monoclinic MgAg2Al2 [C2/m], +2.4% equibiaxial strain in (001) | PET-MAD-S 1.6 (machine-learned potential) | volume 17.9 Å³/atom
rhombohedral SrS2O6 (strontium dithionate) [R3] | r2SCAN+D3(BJ)-ATM | volume 18.7 Å³/atom
monoclinic InAlS3 [C2/m] | rVV10 | volume 23.7 Å³/atom
cubic SrZn2In [F-43m] | HISS | volume 23.4 Å³/atom